{"compound": "In7Ir9S24", "space_group": "C2/m", "method": "r²SCAN+rVV10", "formation energy [eV per atom]": -0.6}
{"compound": "Sn₄Rb₂TeI₈", "space_group": "I4/m, no. 87", "method": "HSEsol", "calculated least direct gap [eV]": 2.44, "calculated band gap with spin-orbit coupling [eV]": 2.06, "density [g/cm³]": 4.88, "energy above competing phases [meV/atom]": 35}
{"compound": "α-WB", "space_group": "I4₁/amd, no. 141", "system": "gap: HSE06, wavelength: 365, period: 100, width: 30, height: 150", "method": "Meep, on PBEsol", "wire-grid extinction ratio at 365 nm [dB]": 28.5, "wire-grid transmittance at 365 nm [%]": 66}
{"compound": "CdTeSe", "space_group": "P213", "method": "r²SCAN", "calculated band gap [eV]": 0.8}